DFT results

[HSEsol] ordered In₀.₅Ga₀.₂₅Al₀.₂₅Sb [Fmm2, orthorhombic] (remark: doubtful: it includes the strain energy of another functional's geometry): total energy with respect to the Pm-ordered phase = -0.748 meV/atom
[PET-MAD-S 1.6 (machine-learned potential)] GaAl3N4 [Cc]: total energy with respect to the Pm-ordered phase = -0.424 meV/atom
[DFT-LDA] ordered InSe₀.₅S₀.₅ [Amm2, orthorhombic] (remark: doubtful: it includes the strain energy of another functional's geometry): total energy with respect to the Pm-ordered phase = 3.263 meV/atom
[optB88-vdW] NbTaO₅ [P1, triclinic], P1 order with 33% unlike pairs (remark: doubtful: the cells may differ in a second way, such as a distortion that only some of them made, so their differences needn't come from the stated change): total energy with respect to the Pm-ordered phase = -5.093 meV/atom
[r²SCAN+rVV10] ordered Sn₀.₂₅Ge₀.₇₅Se [Cc, monoclinic] (remark: doubtful: it includes the strain energy of another functional's geometry): total energy with respect to the Pm-ordered phase = -3.595 meV/atom
[AM05] ordered Ga₀.₇₅Al₀.₂₅As [P1, triclinic], Cm order with 42% unlike pairs (remark: doubtful: it includes the strain energy of another functional's geometry): total energy with respect to the Pm-ordered phase = -0.091 meV/atom
[r²SCAN+rVV10] Bi3SbTe6 [C2/m] (remark: doubtful: it includes the strain energy of another functional's geometry): total energy with respect to the Pm-ordered phase = -0.800 meV/atom
[DFT-LDA] MoSeTe [Amm2, orthorhombic] (remark: doubtful: it includes the strain energy of another functional's geometry): total energy with respect to the Pm-ordered phase = 7.140 meV/atom
[BLYP] ordered CdS₀.₅Se₀.₅ [Pmc2₁, orthorhombic], Pmc21 order with 67% unlike pairs: total energy with respect to the Pm-ordered phase = -0.968 meV/atom
[r²SCAN] ordered MgS₀.₂₅Se₀.₇₅ [Cm, monoclinic], Cm order with 46% unlike pairs (remark: doubtful: it includes the strain energy of another functional's geometry): total energy with respect to the Pm-ordered phase = -0.303 meV/atom
[TPSS] ordered TaS₀.₅Se₁.₅ [Cm, monoclinic] (remark: doubtful: it includes the strain energy of another functional's geometry): total energy with respect to the Pm-ordered phase = -0.614 meV/atom
[DFT-LDA] ordered Al₀.₂₅In₀.₂₅Ga₀.₅P₀.₇₅As₀.₂₅ [Ima2, orthorhombic] (remark: doubtful: it includes the strain energy of another functional's geometry): total energy with respect to the Pm-ordered phase = -5.581 meV/atom
[optB88-vdW] NbTa₂CN₂ [Cm, monoclinic], Cm order with 44% unlike pairs (remark: doubtful: it includes the strain energy of another functional's geometry): total energy with respect to the Pm-ordered phase = -5.270 meV/atom